{"formula": "RbAg3Zn4F12", "sg": "Im-3", "xc": "r2SCAN shifted to the HSE06 gap", "static index of refraction (electronic only)": 1.61, "high-frequency dielectric constant ε_∞": 2.58, "index of refraction at 589 nm": 1.62, "Abbe coefficient": 61, "direct absorption onset at α = 1 μm⁻¹ [eV]": 4.88, "calculated offset of the absorption onset above the band gap [eV]": 1.03}
{"formula": "AcCrPuO6", "sg": "P-31c", "xc": "r2SCAN shifted to the HSE06 gap", "static index of refraction (electronic only)": 2.32, "high-frequency dielectric constant ε_∞": 5.36, "index of refraction at 589 nm": 2.86, "birefringence in the long-wavelength limit": 0.371, "refractive-index anisotropy at 589 nm": 0.912, "direct absorption onset at α = 1 μm⁻¹ [eV]": 2.00}
{"formula": "PaSbH2", "sg": "R-3m", "xc": "r2SCAN shifted to the HSE06 gap + spin-orbit coupling", "static index of refraction (electronic only)": 5.67, "high-frequency dielectric constant ε_∞": 32.2, "index of refraction at 589 nm": 4.13, "birefringence in the long-wavelength limit": 1.366, "refractive-index anisotropy at 589 nm": 0.849, "direct absorption onset at α = 1 μm⁻¹ [eV]": 0.40}
{"formula": "SrGeP2", "sg": "C2/c", "xc": "r2SCAN shifted to the HSE06 gap", "static index of refraction (electronic only)": 2.95, "high-frequency dielectric constant ε_∞": 8.69, "index of refraction at 589 nm": 3.45, "birefringence in the long-wavelength limit": 0.081, "refractive-index anisotropy at 589 nm": 0.201, "direct absorption onset at α = 1 μm⁻¹ [eV]": 2.01}
{"formula": "K4SnSiSe6", "sg": "P1", "xc": "r2SCAN+rVV10 shifted to the HSE06 gap", "static index of refraction (electronic only)": 2.11, "high-frequency dielectric constant ε_∞": 4.44, "index of refraction at 589 nm": 2.23, "birefringence in the long-wavelength limit": 0.130, "refractive-index anisotropy at 589 nm": 0.152, "Abbe coefficient": 11}
{"formula": "ZnBeTe2", "sg": "Pna21", "xc": "r2SCAN+rVV10 shifted to the HSE06 gap", "static index of refraction (electronic only)": 2.66, "high-frequency dielectric constant ε_∞": 7.10, "index of refraction at 589 nm": 2.85, "birefringence in the long-wavelength limit": 0.037, "refractive-index anisotropy at 589 nm": 0.049, "Abbe coefficient": 12}
{"formula": "Ca3GaN3", "sg": "P63/m", "xc": "r2SCAN shifted to the HSE06 gap", "static index of refraction (electronic only)": 2.37, "high-frequency dielectric constant ε_∞": 5.61, "index of refraction at 589 nm": 2.63, "birefringence in the long-wavelength limit": 0.325, "refractive-index anisotropy at 589 nm": 0.508, "direct absorption onset at α = 1 μm⁻¹ [eV]": 2.28}
{"formula": "NaLi3BaB6O12", "sg": "R-3", "xc": "r2SCAN shifted to the HSE06 gap", "static index of refraction (electronic only)": 1.59, "high-frequency dielectric constant ε_∞": 2.53, "index of refraction at 589 nm": 1.60, "birefringence in the long-wavelength limit": 0.007, "refractive-index anisotropy at 589 nm": 0.007, "Abbe coefficient": 78}
{"formula": "MgMnPa2O8", "sg": "C2", "xc": "r2SCAN shifted to the HSE06 gap", "static index of refraction (electronic only)": 2.35, "high-frequency dielectric constant ε_∞": 5.50, "index of refraction at 589 nm": 2.47, "birefringence in the long-wavelength limit": 0.102, "refractive-index anisotropy at 589 nm": 0.108, "Abbe coefficient": 14}
{"formula": "GeIrTe", "sg": "P21/c", "xc": "r2SCAN shifted to the HSE06 gap", "static index of refraction (electronic only)": 4.04, "high-frequency dielectric constant ε_∞": 16.3, "index of refraction at 589 nm": 4.96, "birefringence in the long-wavelength limit": 0.385, "refractive-index anisotropy at 589 nm": 0.708, "direct absorption onset at α = 1 μm⁻¹ [eV]": 1.66}
{"formula": "SrRhTeO6", "sg": "P312", "xc": "r2SCAN shifted to the HSE06 gap", "static index of refraction (electronic only)": 2.14, "high-frequency dielectric constant ε_∞": 4.56, "index of refraction at 589 nm": 2.47, "birefringence in the long-wavelength limit": 0.296, "refractive-index anisotropy at 589 nm": 1.353, "direct absorption onset at α = 1 μm⁻¹ [eV]": 1.82}
{"formula": "Zn2Ta2O7", "sg": "C2/c", "xc": "r2SCAN shifted to the HSE06 gap", "static index of refraction (electronic only)": 1.92, "high-frequency dielectric constant ε_∞": 3.68, "index of refraction at 589 nm": 1.95, "birefringence in the long-wavelength limit": 0.067, "refractive-index anisotropy at 589 nm": 0.070, "Abbe coefficient": 39}
{"formula": "Be4B6O12S", "sg": "I-43m", "xc": "r2SCAN shifted to the HSE06 gap", "static index of refraction (electronic only)": 1.73, "high-frequency dielectric constant ε_∞": 3.00, "index of refraction at 589 nm": 1.74, "Abbe coefficient": 80, "direct absorption onset at α = 1 μm⁻¹ [eV]": 9.09, "calculated offset of the absorption onset above the band gap [eV]": 0.00}
{"formula": "Na4AlV3O8", "sg": "C2/m", "xc": "r2SCAN+U shifted to the HSE06 gap", "static index of refraction (electronic only)": 1.91, "high-frequency dielectric constant ε_∞": 3.67, "index of refraction at 589 nm": 1.99, "birefringence in the long-wavelength limit": 0.251, "refractive-index anisotropy at 589 nm": 0.357, "Abbe coefficient": 11}
{"formula": "YFeF6", "sg": "C2/m", "xc": "r2SCAN+U+rVV10 shifted to the HSE06 gap", "static index of refraction (electronic only)": 1.54, "high-frequency dielectric constant ε_∞": 2.38, "index of refraction at 589 nm": 1.56, "birefringence in the long-wavelength limit": 0.081, "refractive-index anisotropy at 589 nm": 0.085, "Abbe coefficient": 53}
{"formula": "NaTlBa2Br6", "sg": "R3", "xc": "r2SCAN+rVV10 shifted to the HSE06 gap", "static index of refraction (electronic only)": 1.79, "high-frequency dielectric constant ε_∞": 3.19, "index of refraction at 589 nm": 1.83, "birefringence in the long-wavelength limit": 0.025, "refractive-index anisotropy at 589 nm": 0.027, "Abbe coefficient": 26}